Ag2BiCuSe4 (I-42m) by r²SCAN+rVV10 → rigidity modulus 8 GPa, Young's modulus (Y) 22 GPa
ScAsTe (Pnma) by HSE06 hybrid DFT → calculated minimum direct band gap 0.60 eV, calculated energy gap including spin-orbit interaction 0.46 eV
As2TeSe6 (40-1) surface (C2/m) by r²SCAN+D4 → work function 5.03 eV
MgHgSeS (R3m) by r2SCAN meta-GGA → ρ 5.36 g cm⁻³, ΔE vs. competing phases 78 meV per atom, cohesive energy E_c 2.81 eV atom⁻¹
BeZnSi2As4 (I-4), Cu_Be by r²SCAN, against HSE06's band edges → defect acceptor level above the valence band edge 0.22 eV, deepest defect level measured from the nearest band edge 0.22 eV, photon energy ħω_max at the maximum of the defect emission band 1.48 eV, classical capture barrier height in the configuration coordinate diagram 8.96 eV
Ga10Ge2O19 (Pm) by HSE06 hybrid DFT → calculated minimum direct band gap 3.78 eV
ThSi2-type YSi2 (I41/amd) by r2SCAN meta-GGA → rigidity modulus 19 GPa, Young's modulus (Y) 52 GPa
Ca3La2Ag3TiF18 (P1) by PBE0 → largest local moment 0.77 Bohr magnetons, saturation magnetisation μ_0M_s 0.03 T, energy gain of the FM state over the most stable alternative spin configuration 0.0 meV per magnetic atom